DFT results

Compound  Space group  Case  Theory  Remark  Electron effective mass [m_e]
SnBrI  Pnma, no. 62  -  rVV10  -  0.41
Sr2AuAsO6  C2/m, no. 12  -0.75% (010) biaxial strain  PBEsol  doubtful  3.44
SnCl3Br  Pmn2_1, no. 31  under 0.5 GPa  rev-vdW-DF2  -  0.69
ordered Sc0.625Ga0.375N  P2/m, no. 10  -  mBEEF  doubtful  0.43
CO2-III  Cmce  at 8 GPa  OFR2  -  1.19
COSe  R3m, no. 160  -  GLLB-SC  doubtful  2.74
AlGa4NP4  P1, no. 1  -0.8% (001) biaxial strain  PBEsol  doubtful  0.34
LiAgHgSiTe4  Pc, no. 7  -  r2SCAN  -  0.14